HSE06 hybrid DFT predicts that NH4PbF3 (space group R3c, #161) has a calculated least direct gap of 5.74 eV.